First-principles data

Task: estimate the B3LYP-D4/C-PCM result for the fourth transition state in the aqueous oxidation of the In-P bond of In(OH)2(H2O)-PH2 (a cluster model of InP) by HO2⁻ (3 further explicit waters, etchant at 1 mol/L, multistep oxidation; at this point: In-P breaks).
Answer: In-P distance (bond to the leaving group) 3.680 Å and magnitude of the imaginary frequency 54 cm-1

Task: estimate the B3LYP-D4/C-PCM result for the first transition state in the aqueous oxidation of the In-P bond of In(OH)2(H2O)-PH2 (a cluster model of InP) by HO2⁻ (3 further explicit waters, etchant at 1 mol/L, multistep oxidation; at this point: P-O forms, O-O breaks and 2 H transfers).
Answer: In-P distance (bond to the leaving group) 2.540 Å and magnitude of the imaginary frequency 521 cm-1

Task: estimate the B3LYP-D4/C-PCM result for the first transition state (TS1) along the pathway by which HCl breaks the In–P bond of In(OH)2(H2O)-PH2 (a cluster representing InP) in water (3 further explicit waters, etchant at 1 mol/L, its parts already together, a path on which the metal first binds the new group; at this point: In-Cl forms).
Answer: In-P distance (bond to the leaving group) 2.493 Å, magnitude of the imaginary frequency 53 cm-1, In-Cl distance (forming bond) 3.105 Å and angle between the forming bond and the bond to the leaving group 82 degrees

Task: estimate the B3LYP-D4/C-PCM result for the first transition state (TS1) along the pathway by which HF breaks the In–P bond of In(OH)2(H2O)-PH2 (a cluster representing InP) in water (3 further explicit waters, etchant at 1 mol/L, a path on which the metal first binds the new group; at this point: H transfer).
Answer: In-P distance (bond to the leaving group) 2.534 Å and magnitude of the imaginary frequency 750 cm-1

Task: estimate the B3LYP-D4/C-PCM result for the second transition state for cleavage of the In–P bond in the InP cluster model In(OH)2(H2O)-PH2 by OH⁻ in water (3 further explicit waters, etchant at 1 mol/L, hydrolysis; at this point: H transfer).
Answer: In-P distance (bond to the leaving group) 4.114 Å and magnitude of the imaginary frequency 1148 cm-1

Task: estimate the B3LYP-D4/C-PCM result for the second transition state in the aqueous oxidation of the In-P bond of In(OH)2(H2O)-PH2 (a cluster model of InP) by Cl2 (3 further explicit waters, etchant at 1 mol/L, multistep oxidation; at this point: In-P breaks).
Answer: In-P distance (bond to the leaving group) 3.377 Å and magnitude of the imaginary frequency 36 cm-1

Q: What does B3LYP-D4/C-PCM give for the second transition state in the aqueous oxidation of the In-P bond of In(OH)2(H2O)-PH2 (a cluster model of InP) by H2O2 (3 further explicit waters, etchant at 1 mol/L, multistep oxidation; at this point: 2 H transfers)?
A: The In-P distance (bond to the leaving group) is 2.571 Å and the magnitude of the imaginary frequency is 595 cm-1.

Q: What does B3LYP-D4/C-PCM give for the first intermediate in the aqueous cleavage of the In-P bond of InCl2(H2O)-PH2 (a cluster model of InP) by HCl (3 further explicit waters, etchant at 1 mol/L, its parts already together, a path on which the metal first binds the new group; at this point: with the bond whole and a new group other than water on the metal)?
A: The In-P distance (bond to the leaving group) is 2.513 Å.

Q: What does B3LYP-D4/C-PCM give for the first transition state in InP hydrolysis in liquid water, modeled as In-P bond breaking in the In(OH)2(H2O)-PH2 cluster (1 further explicit water, in pure water, hydrolysis; at this point: 3 H transfers)?
A: The In-P distance (bond to the leaving group) is 2.544 Å and the magnitude of the imaginary frequency is 1152 cm-1.

Q: What does B3LYP-D4/C-PCM give for the 2nd TS of In-P scission in InP wet etching (etchant HBr, water solvent, cluster model In(OH)2(H2O)-PH2) (3 further explicit waters, etchant at 1 mol/L, its parts already together, a path on which the metal first binds the new group; at this point: In-O forms, In-P breaks and H transfer)?
A: The In-P distance (bond to the leaving group) is 3.496 Å, the magnitude of the imaginary frequency is 119 cm-1, the In-O distance (forming bond) is 2.229 Å and the angle between the forming bond and the bond to the leaving group is 62 degrees.